Simulation summary

| crystal | system | theory | remark | result |
|---|---|---|---|---|
| bare Ru(0001) | ordered monolayer of the sulfonic acid C18H38O3S (R-SO3H → RSO3* + ½ H2, R = octadecyl), 4.54 molecules per nm², 2 per cell | optB88-vdW on rev-vdW-DF2 geometries | not checked against measurements | average reaction energy per adsorbate (uncoated surface and gas as reference, negative = favourable) -3.95 eV |
| clean Mo(110) | ordered monolayer of the thiol C11H22S (R-SH → RS* + ½ H2, R = undec-10-enyl), areal density 3.58 nm⁻², 1-molecule supercell | rev-vdW-DF2 | not checked against measurements | average reaction energy per adsorbate (uncoated surface and gas as reference, negative = favourable) -3.35 eV; SAM formation energy per area vs the unfunctionalized surface and gas-phase precursor (favorable when negative) -12.0 eV/nm²; bare-substrate work function 4.82 eV |
| clean Cu(111) | ordered monolayer of the thiol C6H5F9S (R-SH → RS* + ½ H2, R = 1H,1H,2H,2H-perfluorohexyl), areal density 3.64 nm⁻², 2-molecule supercell | r²SCAN+rVV10 on rev-vdW-DF2 geometries | not checked against measurements; without the metal adatoms that real thiolates bind | average reaction energy per adsorbate (uncoated surface and gas as reference, negative = favourable) -1.86 eV |
| OH-covered (0001) face of α-Al2O3 bearing 15.3 bridging OH groups per square nanometre | ordered monolayer of the aminosilane C15H35NSi (O-H* + R-SiMe2(NMe2) → O-SiMe2R* + HNMe2, R = undecyl), areal density 2.56 nm⁻², 2-molecule supercell | rev-vdW-DF2 | not checked against measurements | average reaction energy per adsorbate (uncoated surface and gas as reference, negative = favourable) -1.04 eV; SAM formation energy per area vs the unfunctionalized surface and gas-phase precursor (favorable when negative) -2.7 eV/nm² |
| bare Ag(111) | ordered monolayer of the carboxylic acid C13H26O2 (R-COOH → RCOO* + ½ H2, R = dodecyl), 3.97 molecules per nm², 2 per cell | rev-vdW-DF2 | not checked against measurements | average reaction energy per adsorbate (uncoated surface and gas as reference, negative = favourable) -1.18 eV; SAM formation energy per area vs the unfunctionalized surface and gas-phase precursor (favorable when negative) -4.7 eV/nm²; bare-substrate work function 4.80 eV |
| bare m-HfO2(001) surface | ordered monolayer of the carboxylic acid C5H10O2 (R-COOH → RCOO* + H*, R = butyl, H* on a surface anion), areal density 3.79 nm⁻², 1-molecule supercell | rev-vdW-DF2 | not checked against measurements; includes a rearrangement of the surface | average reaction energy per adsorbate (uncoated surface and gas as reference, negative = favourable) -2.61 eV; SAM formation energy per area vs the unfunctionalized surface and gas-phase precursor (favorable when negative) -9.9 eV/nm² |
| TiO2 (anatase, (101) surface, no adsorbates) | ordered monolayer of the thiol C12H10S (R-SH → RS* + H*, R = biphenyl-4-yl, H* on a surface anion), areal density 3.45 nm⁻², 2-molecule supercell | BEEF-vdW on rev-vdW-DF2 geometries | not checked against measurements; protons moved, so the layer isn't quite the equation's product | average reaction energy per adsorbate (uncoated surface and gas as reference, negative = favourable) -0.81 eV |
| clean W(110) | ordered monolayer of the alcohol C8H18O (R-OH → RO* + ½ H2, R = octyl), areal density 4.72 nm⁻², 1-molecule supercell | optB88-vdW on rev-vdW-DF2 geometries | not checked against measurements | average reaction energy per adsorbate (uncoated surface and gas as reference, negative = favourable) -2.41 eV |
| bare m-WO3(001) surface | ordered monolayer of the phosphonic acid C18H39O3P (R-PO(OH)2 → RPO3H* + H*, R = octadecyl, H* on a surface anion), areal density 3.69 nm⁻², 2-molecule supercell | optB88-vdW on rev-vdW-DF2 geometries | not checked against measurements; protons moved, so the layer isn't quite the equation's product | average reaction energy per adsorbate (uncoated surface and gas as reference, negative = favourable) -4.10 eV |
| clean Au(111) | ordered monolayer of the thiol C6HF5S (R-SH → RS* + ½ H2, R = pentafluorophenyl), areal density 2.75 nm⁻², 1-molecule supercell | optB88-vdW on rev-vdW-DF2 geometries | not checked against measurements; without the metal adatoms that real thiolates bind; without the herringbone reconstruction | average reaction energy per adsorbate (uncoated surface and gas as reference, negative = favourable) -0.89 eV |
| clean Ta(110) | ordered monolayer of the phosphonic acid C6H7O3P (R-PO(OH)2 → RPO3H* + ½ H2, R = phenyl), areal density 5.21 nm⁻², 2-molecule supercell | BEEF-vdW on rev-vdW-DF2 geometries | not checked against measurements; a proton has passed between the heads, so the equation gives their average form | average reaction energy per adsorbate (uncoated surface and gas as reference, negative = favourable) -2.28 eV |
| Si(111), with one H on each top Si atom | ordered monolayer of the alkyne C8H6 (Si-H* + R-C≡CH → Si-CH=CHR*, R = phenyl), 3.91 molecules per nm², 2 per cell | optB88-vdW on rev-vdW-DF2 geometries | not checked against measurements | average reaction energy per adsorbate (uncoated surface and gas as reference, negative = favourable) -2.58 eV |